{"formula": "FePt2Ni6", "sg": "C2/m", "case": "(001) surface, 14.4 Å film", "xc": "optPBE-vdW", "net spin moment [Bohr magnetons per atom]": 0.8}
{"formula": "FeNbF₆", "sg": "#225", "case": "v_Fe×, 32 atoms per supercell", "xc": "DFT-LDA", "average DOS within approximately ±0.4 eV of the Fermi level [states/eV per atom]": 0.453, "spin polarization ratio near the Fermi energy [%]": -83.91, "total spin moment per cell [μ_B]": 10, "maximum local spin moment [μ_B]": 3.529}
{"formula": "SnSi₄CGe₄", "sg": "#1", "xc": "PET-MAD-S 1.6 (machine-learned potential)", "atomic volume [Å³ per atom]": 20}
{"formula": "CdHg₅SeTe₅", "sg": "#1", "case": "I_Te (site 1 of 5), 1 in every 10 substituted", "xc": "r2SCAN meta-GGA", "substitutional energy [eV]": -0.1}
{"formula": "In₃Sn", "sg": "#139", "xc": "r2SCAN meta-GGA", "remark": "doubtful", "average DOS within approximately ±0.4 eV of the Fermi level [states/eV per atom]": 0.384}
{"formula": "Ti3TaNb", "sg": "C2/m", "case": "(110) surface, 6.4 Å film", "xc": "BEEF-vdW", "work function φ [eV]": 3.8}
{"formula": "CsBiO₂", "sg": "#15", "xc": "GW (G0W0 from r2SCAN)", "computed largest gap near E_F [eV]": 3.793, "computed ε(lowest unoccupied) − ε(highest occupied) [eV]": 3.793}
{"formula": "rubidium pentafluoroantimonate(III) (Rb₂SbF₅)", "sg": "#63", "case": "Ge_Sb, 1 in every 4 substituted", "xc": "DFT (PBEsol)", "total spin moment per cell [μ_B]": 1, "maximum local spin moment [μ_B]": 0.179}